Calculated properties

Formula & Space group & Theory & Result \\
\hline
Y$_{6}$IrSb$_{2}$ & P$\bar{6}$2m & r²SCAN+rVV10 & minimum yttrium–iridium bond distance d$_{min}$ 2.87 Å; minimum yttrium–antimony bond distance d$_{min}$ 3.19 Å \\
RbTaF6 & R-3 & r2SCAN meta-GGA & minimum tantalum–fluorine bond distance d$_{min}$ 1.91 Å; minimum rubidium–fluorine bond distance d$_{min}$ 2.95 Å \\
NpPS$_{4}$ & I4$_{1}$/acd & r2SCAN meta-GGA & minimum phosphorus–sulfur bond distance d$_{min}$ 2.04 Å; minimum neptunium–sulfur bond distance d$_{min}$ 2.90 Å \\
RbCuF$_{3}$ & P4/mbm & r2SCAN meta-GGA & minimum copper–fluorine bond distance d$_{min}$ 1.88 Å; minimum rubidium–fluorine bond distance d$_{min}$ 2.90 Å \\
V6MoGe2 & C2/m & r2SCAN meta-GGA & NN V–V separation 2.48 Å; minimum vanadium–germanium bond distance d$_{min}$ 2.61 Å; minimum vanadium–molybdenum bond distance d$_{min}$ 2.64 Å \\
V$_{2}$MoPd$_{9}$ & P4/mmm & r2SCAN meta-GGA & minimum vanadium–palladium bond distance d$_{min}$ 2.71 Å; NN Pd–Pd separation 2.74 Å; minimum molybdenum–palladium bond distance d$_{min}$ 2.76 Å \\
Ti$_{2}$Ir$_{3}$Pt$_{3}$ & Pmmm & r2SCAN meta-GGA & minimum titanium–iridium bond distance d$_{min}$ 2.70 Å; minimum iridium–platinum bond distance d$_{min}$ 2.72 Å; NN Pt–Pt separation 2.74 Å \\
MgTcBr$_{6}$ & P$\bar{3}$1m & r²SCAN+rVV10 & minimum technetium–bromine bond distance d$_{min}$ 2.52 Å; minimum magnesium–bromine bond distance d$_{min}$ 2.65 Å \\
ScPd$_{5}$Si & P4/mmm & r2SCAN meta-GGA & minimum palladium–silicon bond distance d$_{min}$ 2.44 Å; minimum scandium–palladium bond distance d$_{min}$ 2.79 Å \\
C$_{12}$H$_{8}$ClNO$_{5}$S & P$\bar{1}$ & r²SCAN+rVV10 & minimum carbon–hydrogen bond distance d$_{min}$ 1.08 Å; minimum oxygen–nitrogen bond distance d$_{min}$ 1.22 Å; NN C–C separation 1.38 Å; minimum carbon–oxygen bond distance d$_{min}$ 1.39 Å; minimum oxygen–sulfur bond distance d$_{min}$ 1.43 Å; minimum carbon–chlorine bond distance d$_{min}$ 1.73 Å \\
NaLi$_{2}$Tl$_{3}$Br$_{6}$ & C2/m & r²SCAN+rVV10 & minimum lithium–bromine bond distance d$_{min}$ 2.72 Å; minimum sodium–bromine bond distance d$_{min}$ 2.91 Å; minimum thallium–bromine bond distance d$_{min}$ 3.18 Å \\
La$_{9}$Ni$_{5}$O$_{19}$ & Fmm2 & r²SCAN+U & minimum nickel–oxygen bond distance d$_{min}$ 1.88 Å; minimum lanthanum–oxygen bond distance d$_{min}$ 2.31 Å \\
CsZnPuSe$_{3}$ & Cmcm & r²SCAN+rVV10 & minimum zinc–selenium bond distance d$_{min}$ 2.43 Å; minimum plutonium–selenium bond distance d$_{min}$ 2.92 Å; minimum cesium–selenium bond distance d$_{min}$ 3.60 Å \\
SrC$_{4}$O$_{4}$·3H$_{2}$O & P$\bar{1}$ & r²SCAN+rVV10 & minimum hydrogen–oxygen bond distance d$_{min}$ 0.98 Å; minimum carbon–oxygen bond distance d$_{min}$ 1.25 Å; minimum strontium–oxygen bond distance d$_{min}$ 2.51 Å \\
La$_{2}$InGa & P4/mmm & r2SCAN meta-GGA & minimum lanthanum–gallium bond distance d$_{min}$ 3.28 Å; minimum lanthanum–indium bond distance d$_{min}$ 3.41 Å \\
CeNiRuGe2 & P4/nmm & r2SCAN meta-GGA & minimum nickel–germanium bond distance d$_{min}$ 2.38 Å; minimum ruthenium–germanium bond distance d$_{min}$ 2.46 Å; minimum cerium–germanium bond distance d$_{min}$ 3.18 Å \\
Ti$_{2}$ON$_{2}$ & P1 & r2SCAN meta-GGA & minimum titanium–nitrogen bond distance d$_{min}$ 1.90 Å; minimum titanium–oxygen bond distance d$_{min}$ 1.94 Å \\
MnV4O12 & P1 & r²SCAN+U & minimum vanadium–oxygen bond distance d$_{min}$ 1.60 Å; minimum manganese–oxygen bond distance d$_{min}$ 1.82 Å \\
LiSrInAs2 & C2/m & r²SCAN+rVV10 & minimum lithium–arsenic bond distance d$_{min}$ 2.54 Å; minimum indium–arsenic bond distance d$_{min}$ 2.60 Å; minimum strontium–arsenic bond distance d$_{min}$ 3.08 Å \\
Mg$_{2}$RuIn & Immm & r2SCAN meta-GGA & minimum magnesium–ruthenium bond distance d$_{min}$ 2.70 Å; minimum ruthenium–indium bond distance d$_{min}$ 2.81 Å \\
PbHgTi$_{2}$O$_{6}$ & C2/c & r2SCAN meta-GGA & minimum titanium–oxygen bond distance d$_{min}$ 1.79 Å; minimum mercury–oxygen bond distance d$_{min}$ 2.02 Å; minimum lead–oxygen bond distance d$_{min}$ 2.38 Å \\
Mn2Pd3Ge & C2/m & r2SCAN meta-GGA & minimum palladium–germanium bond distance d$_{min}$ 2.65 Å; minimum manganese–palladium bond distance d$_{min}$ 2.67 Å \\
Ag$_{5}$Al & P$\bar{6}$2m & r2SCAN meta-GGA & NN Ag–Ag separation 2.80 Å; minimum silver–aluminum bond distance d$_{min}$ 2.86 Å \\
AgAu6In & Amm2 & r2SCAN meta-GGA & minimum silver–gold bond distance d$_{min}$ 2.89 Å; minimum gold–indium bond distance d$_{min}$ 2.91 Å \\
Mg6In2Al & P-62m & r2SCAN meta-GGA & minimum magnesium–aluminum bond distance d$_{min}$ 2.88 Å; minimum magnesium–indium bond distance d$_{min}$ 2.97 Å \\
WMo$_{2}$MnB$_{4}$ & Amm2 & r2SCAN meta-GGA & NN B–B separation 1.79 Å; minimum manganese–boron bond distance d$_{min}$ 2.26 Å; minimum molybdenum–boron bond distance d$_{min}$ 2.29 Å; minimum tungsten–boron bond distance d$_{min}$ 2.31 Å \\
Ni3Rh3Ir2 & C2/m & r2SCAN meta-GGA & NN Ni–Ni separation 2.53 Å; minimum nickel–iridium bond distance d$_{min}$ 2.57 Å; minimum rhodium–iridium bond distance d$_{min}$ 2.60 Å; minimum nickel–rhodium bond distance d$_{min}$ 2.61 Å \\
ErCu3O2(SeO3)2Cl & Pmmn & r2SCAN meta-GGA & minimum selenium–oxygen bond distance d$_{min}$ 1.71 Å; minimum copper–oxygen bond distance d$_{min}$ 1.89 Å; minimum erbium–oxygen bond distance d$_{min}$ 2.27 Å; minimum copper–chlorine bond distance d$_{min}$ 3.00 Å \\
TiPt6Zn & P4/mmm & r2SCAN meta-GGA & NN Pt–Pt separation 2.74 Å; minimum titanium–platinum bond distance d$_{min}$ 2.74 Å; minimum platinum–zinc bond distance d$_{min}$ 2.77 Å \\
La$_{6}$P$_{2}$OSe$_{3}$ & C2/m & r²SCAN+rVV10 & minimum lanthanum–oxygen bond distance d$_{min}$ 2.63 Å; minimum lanthanum–phosphorus bond distance d$_{min}$ 2.89 Å; minimum lanthanum–selenium bond distance d$_{min}$ 3.02 Å \\
CrNi$_{9}$Sb$_{2}$ & P4/mmm & r2SCAN meta-GGA & minimum chromium–nickel bond distance d$_{min}$ 2.49 Å; NN Ni–Ni separation 2.49 Å; minimum nickel–antimony bond distance d$_{min}$ 2.58 Å \\
CuBeCr$_{4}$S$_{8}$ & F$\bar{4}$3m & r2SCAN meta-GGA & minimum beryllium–sulfur bond distance d$_{min}$ 2.17 Å; minimum copper–sulfur bond distance d$_{min}$ 2.24 Å; minimum chromium–sulfur bond distance d$_{min}$ 2.37 Å \\